First-principles data

Within r2SCAN, GaBiO4 in Cmmm, No. 65 (at the lattice parameters of InBiO4) is found to have a mean nearest-neighbour distance of 2.109 Å and an average distance from the Ga site to its 6 nearest neighbors of 2.096 Å. Within r2SCAN, Pt2Mo-type VNi2 (-2.4% biaxial strain parallel to (001), zero out-of-plane strain) is found to have a mean nearest-neighbour distance of 2.443 Å, a minimum first-shell coordination distance d_min of Ni of 2.443 Å and a longest Ni–X distance (X = first-shell neighbor) of 2.530 Å. Pb3Ge11 in R3m, No. 160 (at the lattice parameters of Sn3Ge11) was studied in r2SCAN, where its mean nearest-neighbour distance equals 2.493 Å and its average distance from the Pb site to its 4 nearest neighbors equals 2.634 Å. Within r2SCAN, NbIrTiAl in F-43m, No. 216 (at the lattice parameters of NbIrCuAl) is found to have a mean nearest-neighbour distance of 2.668 Å and an average distance from the Ti site to its 8 nearest neighbors of 2.668 Å. Within r2SCAN, SrCaIr4Ge4 in Cmmm, No. 65 (+1.5% biaxial strain parallel to (001), zero out-of-plane strain) is found to have a mean nearest-neighbour distance of 2.627 Å, a minimum first-shell coordination distance d_min of Ge of 2.466 Å and a longest Ge–X distance (X = first-shell neighbor) of 2.814 Å. Within HSE06, stannite Cu2ZnGeS4 in I-42m (+2.4% uniaxial strain along [001], other dimensions held) is found to have a mean nearest-neighbour distance of 2.290 Å, a minimum first-shell coordination distance d_min of S of 2.254 Å and a longest S–X distance (X = first-shell neighbor) of 2.381 Å. Within r2SCAN, Co4AlGa2Ge in Pmmm, No. 47 is found to have a mean nearest-neighbour distance of 2.436 Å, an a of 2.867 Å, a unit-cell edge length b of 4.023 Å, a unit-cell parameter c of 8.063 Å and an average bond length from Ga to its 14 closest atoms of 2.637 Å. Within r2SCAN, Ga3PAs2 in Imm2, No. 44 (at the lattice parameters of Al3PAs2) is found to have a mean nearest-neighbour distance of 2.399 Å and an average distance from the Ga site to its 4 nearest neighbors of 2.428 Å. CaFeOS in Cmc21 (on the lattice of CaCoOS) was studied in r2SCAN, where its mean nearest-neighbour distance equals 2.069 Å and its mean radius of the first coordination shell around the iron site equals 1.852 Å. BNbO4 in I-4, No. 82 (at the lattice parameters of BVO4) was studied in HSE06, where its mean nearest-neighbour distance equals 1.515 Å and its average distance from the Nb site to its 4 nearest neighbors equals 1.824 Å. BaSr4N2Se2 in C2/m (on the lattice of BaSr4N2S2) was studied in r2SCAN, where its mean nearest-neighbour distance equals 2.661 Å and its average distance from the Se site to its 7 nearest neighbors equals 3.162 Å. NiPd4Al5 in P4/mmm, No. 123 (at the lattice parameters of NiCu4Al5) was studied in r2SCAN, where its mean nearest-neighbour distance equals 2.531 Å and its mean radius of the first coordination shell around the palladium site equals 2.663 Å.